CaIr2ScTa (100) surface (I-4m2), 8.7 Å thick layer by HSE12s => electronic density of states near the Fermi level (within about 0.2 eV) 0.709 states/eV per atom
Ca6NiSb2 (P-62m) by HSE06 => electronic density of states near the Fermi level (within about 0.2 eV) 0.530 states/eV per atom
CaCoSi (100) surface (P4/nmm), 13.5 Å thick layer by PBEsol => electronic density of states near the Fermi level (within about 0.2 eV) 0.754 states/eV per atom
TiMn2Ga3, (100) film, about 8 Å thick ({110} on the underlying tetragonal axes), with Al for the outermost Ga by PBEsol => electronic density of states near the Fermi level (within about 0.2 eV) 0.633 states/eV per atom, spin polarisation near the Fermi level -5.67 %, maximum site-projected spin moment 2.702 μ_B
IrNi2 (001) surface (I4/mmm), 15.4 Å thick layer by r²SCAN => electronic density of states near the Fermi level (within about 0.2 eV) 1.619 states/eV per atom
Ag2Au5Pd2 (001) surface (C2/m), 8.1 Å thick layer by HISS (remark: doubtful) => electronic density of states near the Fermi level (within about 0.2 eV) 0.179 states/eV per atom
CSc3 (11-20) surface (R-3m), 9.8 Å thick layer by r²SCAN => electronic density of states near the Fermi level (within about 0.2 eV) 1.038 states/eV per atom
FeNi3 (100) surface (P4/nmm), 4.9 Å thick layer by PBEsol => electronic density of states near the Fermi level (within about 0.2 eV) 1.721 states/eV per atom, spin polarisation near the Fermi level -77.74 %, maximum site-projected spin moment 2.852 μ_B
MoTa3 (100) surface (Pmma), 11.5 Å thick layer by vdW-DF-cx => electronic density of states near the Fermi level (within about 0.2 eV) 1.125 states/eV per atom
Au3La2Pd2 (001) surface (C2/m), 20.1 Å thick layer by HSEsol => electronic density of states near the Fermi level (within about 0.2 eV) 0.345 states/eV per atom
Hf2Se3 (C2/c) by HSE06 => electronic density of states near the Fermi level (within about 0.2 eV) 0.377 states/eV per atom
Al2BRh6 (111) surface (Fm-3m), 9.0 Å thick layer by PBEsol (remark: doubtful) => electronic density of states near the Fermi level (within about 0.2 eV) 0.697 states/eV per atom
Hf2AsP (R3m), (11-20) surface, 10.9 Å film by r2SCAN+SOC => electronic density of states near the Fermi level (within about 0.2 eV) 0.450 states/eV per atom
AgAlLa4 (101) surface (P4/mmm), 10.9 Å thick layer by r²SCAN => electronic density of states near the Fermi level (within about 0.2 eV) 1.123 states/eV per atom
Pt2RhSn4 (10-11) surface (R-3m), 10.9 Å thick layer by mBEEF (remark: doubtful) => electronic density of states near the Fermi level (within about 0.2 eV) 0.429 states/eV per atom
MgPt2SrZn (100) surface (I-4m2), 4.2 Å thick layer by LDA => electronic density of states near the Fermi level (within about 0.2 eV) 0.322 states/eV per atom